According to PBEsol, random substitution of aluminum by copper in tetragonal CuAl2 (I4/mcm, tetragonal) (Al-site fraction 18%, overall site fraction 11.9/100) (remark: the lattice partly rebuilt itself on relaxing; a cell changed shape, which a film might not allow) has a shortest Cu–Cu distance of 2.28 Å, a shortest Cu–Al distance of 2.36 Å and a shortest Al–Al distance of 2.57 Å.

According to PBEsol, random substitution of ruthenium by copper in cubic RuAl (Pm-3m, cubic) (Ru-site fraction 12%, overall site fraction 6.1/100) has a shortest Cu–Cu distance of 2.98 Å, a shortest Cu–Ru distance of 2.83 Å, a shortest Cu–Al distance of 2.56 Å, a shortest Ru–Ru distance of 2.92 Å, a shortest Ru–Al distance of 2.48 Å and a shortest Al–Al distance of 2.82 Å.

According to PBEsol, random substitution of aluminum by copper in cubic IrAl (Pm-3m, cubic) (Al-site fraction 6%, overall site fraction 2.8/100) has a shortest Cu–Cu distance of 2.93 Å, a shortest Cu–Al distance of 2.93 Å, a shortest Cu–Ir distance of 2.57 Å, a shortest Al–Al distance of 2.96 Å, a shortest Al–Ir distance of 2.52 Å and a shortest Ir–Ir distance of 2.96 Å.

At the PBEsol level, random substitution of copper by aluminum in monoclinic CuAl (C2/m, monoclinic) (Cu-site fraction 24%, overall site fraction 12.0/100) shows a shortest Cu–Cu distance of 2.47 Å, a shortest Cu–Al distance of 2.34 Å and a shortest Al–Al distance of 2.48 Å.